DFT results

missing O atom near the interface of a SiO2 film on Si(110), depth 2.6 Å in a-SiO2 from interface 2, site with 2 Si bonds, Fermi level at the Si valence-band maximum, referenced to O2 molecules
functional: r2SCAN
remark: one site in one model; the carrier is trapped on other atoms nearby; its rebonding leaves an atom further out short of a bond; not checked against measurements
E_f (q = +1): 6.40 eV

gas-phase dissociation Mg(SiMe3)2⁻ → Mg(SiMe3)⁻ + SiMe3
functional: ωB97M-V//ωB97X-D3(BJ)
remark: not checked against measurements
dissociation energy at 0 K: 1.82 eV

Mo(110) covered by a half-monolayer O adlayer in threefold hollows, (2×1) periodicity, one impact of a neutral 50 eV Ar atom, perpendicular impact on a slab at 0 K, lateral offsets of 0.72 Å from O lying 1.1 Å above the uppermost host atom and 0.97 Å from Mo lying 0.1 Å below it, depth positive below that atom
functional: r²SCAN molecular dynamics
remark: one trajectory, not a mean
kinetic energy of the target slab 41.2 fs into the simulation: 30.57 eV
kinetic energy of the target slab 52.5 fs into the simulation: 20.96 eV
kinetic energy of the target slab 63 fs into the simulation: 23.53 eV
kinetic energy of the target slab 85.4 fs into the simulation: 20.43 eV
kinetic energy of the target slab 96.5 fs into the simulation: 14.38 eV
kinetic energy of the target slab 137.5 fs into the simulation: 10.87 eV

Al_3/TiC(100) (clean surface), most stable structure located, not reacted with the substrate
functional: PBEsol
remark: the same calculation in r2SCAN+rVV10 missed its lab check
cluster binding energy per atom vs. separated adatoms on the surface (positive = bound): 0.51 eV
energy cost of splitting off one atom as an isolated adatom: 1.07 eV
formation energy per atom with respect to bulk metal: 0.39 eV
energy released per atom on forming the adsorbed cluster from free gas-phase atoms (positive if exothermic): 3.42 eV